Calculated properties

At the r2SCAN meta-GGA level, CaPd5Au7 (space group Imm2) shows a L* of 78, a CIELAB a* of 2, a CIELAB b* of 2 and a CIE 1976 a,b chroma of 3.

At the r2SCAN meta-GGA level, Y4AlSb (space group F-43m, no. 216) shows an average Y Bader charge of 1.07 e, an average Al Bader charge of -2.10 e and an average Sb Bader charge of -2.13 e.

According to r²SCAN+rVV10, Rb2MnP2S6 (space group P2_1/c, no. 14) has an elastic constant C44 of 10.9 GPa, an elastic constant C55 of 8.3 GPa, an elastic constant C66 of 8.6 GPa, an elastic constant C15 of -9.1 GPa, an elastic constant C25 of 0.1 GPa and an elastic constant C35 of 1.8 GPa.

At the r2SCAN meta-GGA level, ScHfPdAu (space group F-43m) shows a real dielectric function ε_1(633 nm) of -5.1 and an imaginary part of the relative permittivity at 633 nm of 7.1.

According to r2SCAN meta-GGA, HfRu6Ga5 (space group Cmmm, no. 65) has an average Hf Bader charge of 1.65 e, an average Ru Bader charge of -0.66 e and an average Ga Bader charge of 0.46 e.

At the r2SCAN meta-GGA level, Ba3Ti4Ta4O21 (space group C2/c, no. 15) shows an elastic constant C46 of 0.2 GPa.

At the r2SCAN meta-GGA level, CuNi3Se8 (space group C2/m) shows a closest Ni–Se contact distance of 2.38 angstrom and a closest Cu–Se contact distance of 2.39 angstrom.

According to r2SCAN meta-GGA, HfNi4P2 (space group P4_2/mnm, no. 136) has an ε″ (interband, 0.5 eV) of 80, an ε″ (interband, 0.75 eV) of 55, an ε″ (interband, 1 eV) of 38, an ε″ (interband, 1.25 eV) of 23, an ε″ (interband, 1.5 eV) of 20 and an ε″ (interband, 2 eV) of 11.